compound	space group	theory	magnetic moment [μB/atom]
MgMnCoPt	P-42m	DFT (r2SCAN)	1.30